Computed values

compound	system	functional	remark	result
amorphous WO3 with an OH density of 4.1 nm⁻², as a model of native W oxide	reaction aniline → C6H7N(H)* (in which the surface's O-H bond parts, with what it took from the surface in brackets), in-plane cell area 1.46 nm², pressure of the gas 10 Pa	transition-state theory on r2SCAN+rVV10	this method missed its lab check on sticking probabilities; no saddle was found; one patch of a glass that a learned potential made	log10 of forward reaction events per site per second at 250 °C, disregarding the reverse reaction 4.4
bare copper(111)	reaction [C5H7O2]* + Hf(NMe2)4 → NMe2* + [C5H7O2]Hf(NMe2)3* (Hf(NMe2)4 = tetrakis(dimethylamido)hafnium) at a full inhibitor layer of acetylacetone (enol) (bound by Hacac → C5H7O2* + ½ H2; 2.7 per nm²), less one molecule per cell,, in-plane cell area 1.48 nm², pressure of the gas 10 Pa	transition-state theory on optB88-vdW//r2SCAN+rVV10	not checked against measurements; from a constrained structure, not a true saddle; with estimated vibrations	log10 of forward reaction events per site per second at 250 °C, disregarding the reverse reaction 4.1
bare iridium(111)	reaction MoO2Cl2 → MoO2Cl* + Cl*, in-plane cell area 1.02 nm², pressure of the gas 10 Pa	transition-state theory on rev-vdW-DF2//r2SCAN+rVV10	this method missed its lab check on sticking probabilities; a higher saddle may lie on the way; the adsorbed molecule has a nearly broken bond	log10 of forward reaction events per site per second at 250 °C, disregarding the reverse reaction 4.2
amorphous MoO3 with 4.1 × 10¹⁴ OH/cm² (model of Mo native oxide)	reaction pyridine → C5H5N(H)* (in which the surface's O-H bond parts, with what it took from the surface in brackets), in-plane cell area 1.46 nm², pressure of the gas 10 Pa	transition-state theory on ωB97M-V//r2SCAN+rVV10	r2SCAN+rVV10 missed its lab check on sticking probabilities; no saddle was found; one patch of a glass that a learned potential made	log10 of forward reaction events per site per second at 250 °C, disregarding the reverse reaction 4.4
bare tungsten(110)	reaction ZrCl4 → ZrCl3* + Cl*, in-plane cell area 1.13 nm², pressure of the gas 10 Pa	transition-state theory on rev-vdW-DF2//r2SCAN+rVV10	this method missed its lab check on sticking probabilities; no saddle was found; the adsorbed molecule has a nearly broken bond	log10 of forward reaction events per site per second at 250 °C, disregarding the reverse reaction 4.2
bare molybdenum(110)	reaction Mo(CO)6 → Mo(CO)5* + CO* at a full inhibitor layer of C6H6 (bound by C6H6 → C6H5* + ½ H2; 2.6 per nm²), less one molecule per cell,, in-plane cell area 1.54 nm², pressure of the gas 10 Pa	transition-state theory on r2SCAN+rVV10	not checked against measurements; no saddle was found; the products lie above the transition state; with estimated vibrations	log10 of forward reaction events per site per second at 250 °C, disregarding the reverse reaction 4.2
Cu native-oxide surrogate, Cu2O(100) with 5.6 bridging OH per square nanometer	reaction Mo(C6H6)2 → C12H11Mo* + H* (by C-H scission), in-plane cell area 1.43 nm², pressure of the gas 10 Pa	transition-state theory on HSE06-D3(BJ)//r2SCAN+rVV10	r2SCAN+rVV10 missed its lab check on sticking probabilities; a lower path may exist; a structure isn't fully relaxed	log10 of forward reaction events per site per second at 250 °C, disregarding the reverse reaction -8.5
amorphous SiO2 after drying, with exposed, strained Si and a free OH coverage of 1.4 per nm²	reaction RuO4 → RuO4* (with its Ru=O added across a bond of the surface's Si, which opens), in-plane cell area 1.45 nm², pressure of the gas 10 Pa	transition-state theory on r2SCAN+rVV10	this method missed its lab check on sticking probabilities; no saddle was found; one patch of a glass that a learned potential made; the slab has a lower form	log10 of forward reaction events per site per second at 250 °C, disregarding the reverse reaction 4.3
wurtzite CoO(0001) with 5.7 bridging OH per nm² (a model of cobalt's native oxide)	reaction [C2H3O2]* + MoO2Cl2 → Cl* + [C2H3O2]MoO2Cl* at a full inhibitor layer of acetic acid (bound by AcOH + OH* → C2H3O2* + H2O; 5.7 per nm²), 1.40 nm² cell, gas at 10 Pa	transition-state theory on r2SCAN+rVV10	not checked against measurements; from a constrained structure, not a true saddle; its electronic state is in doubt; with estimated vibrations	log10 of forward reaction events per site per second at 400 °C, disregarding the reverse reaction 3.6
bare TiN(100)	reaction [C4H3S]* + MoO2Cl2 → Cl* + [C4H3S]MoO2Cl* at a full inhibitor layer of thiophene (bound by thiophene → C4H3S* + ½ H2; 3.9 per nm²), 1.78 nm² cell, gas at 10 Pa	transition-state theory on optB88-vdW//r2SCAN+rVV10	not checked against measurements; its electronic state is in doubt; with estimated vibrations	log10 of forward reaction events per site per second at 400 °C, disregarding the reverse reaction 4.2
bare TiSi2 (C54) (001)	reaction MoCl5 → MoCl4* + Cl* at a full inhibitor layer of aniline (bound by aniline → C6H6N* + H*; 4.5 per nm²), less one molecule per cell,, in-plane cell area 1.57 nm², pressure of the gas 10 Pa	transition-state theory on rev-vdW-DF2//r2SCAN+rVV10	not checked against measurements; from a constrained structure, not a true saddle; the inhibitors move aside, over an unknown barrier; the slab has a lower form; with estimated vibrations	log10 of forward reaction events per site per second at 400 °C, disregarding the reverse reaction 4.1
Si0.5Ge0.5(100)-p(2×2) (bare surface, buckled dimers)	reaction SiH3Cl → SiH3* + Cl*, in-plane cell area 1.22 nm², pressure of the gas 10 Pa	transition-state theory on optB88-vdW//r2SCAN+rVV10	r2SCAN+rVV10 missed its lab check on sticking probabilities; a lower path may exist; no saddle was found; one random arrangement of the alloy	log10 of forward reaction events per site per second at 250 °C, disregarding the reverse reaction 4.5